Simulation summary

monoclinic HgSiO3 (C2/m), at p = 6 GPa / MACE-MPA-0 (machine-learned potential) / volume 11.4 Å³/atom
tetragonal Ru4HfZrSi4 (P4/mmm) / PBEsol / volume 15.2 Å³/atom